Computed values

polar o-phase (Pca21) Hf₀.₅Zr₀.₅O₂ (001) layer between two grounded Si-terminated CoSi₂ (001) contacts, 8 cation planes thick, ordered alloy, fluorite-type CoSi2 strained to fit the film, abrupt single-domain model, polarization counted from cubic fluorite, with 1/2 H added for each outermost cation at its top interface, polarized away from the top interface, planes counted from the interface that the polarization points away from / r2SCAN+rVV10 (remark: not checked against measurements; the electrode is strained by up to 5.1%) / out-of-plane polar shift between the cation and anion sublattices at cation layer 2 0.29 Å / out-of-plane polar shift between the cation and anion sublattices at cation layer 3 0.30 Å / out-of-plane polar shift between the cation and anion sublattices at cation layer 4 0.30 Å / out-of-plane polar shift between the cation and anion sublattices at cation layer 5 0.30 Å / out-of-plane polar shift between the cation and anion sublattices at cation layer 6 0.30 Å / out-of-plane polar shift between the cation and anion sublattices at cation layer 7 0.29 Å
shorted FeCAP made of (001)-oriented Pca21 ZrO₂ and (111)-oriented, titanium-terminated TiN electrodes, 8 cation planes thick, rock-salt TiN strained to fit the film, abrupt single-domain model, polarization counted from cubic fluorite, with 1 O removed for each outermost cation at its top interface, polarized toward the top interface, planes counted from the interface that the polarization points away from / r2SCAN+rVV10 (remark: not checked against measurements; the film became distorted at an interface) / out-of-plane polar shift between the cation and anion sublattices at cation layer 2 0.22 Å / out-of-plane polar shift between the cation and anion sublattices at cation layer 3 0.24 Å / out-of-plane polar shift between the cation and anion sublattices at cation layer 4 0.24 Å / out-of-plane polar shift between the cation and anion sublattices at cation layer 5 0.24 Å / out-of-plane polar shift between the cation and anion sublattices at cation layer 6 0.24 Å / out-of-plane polar shift between the cation and anion sublattices at cation layer 7 0.20 Å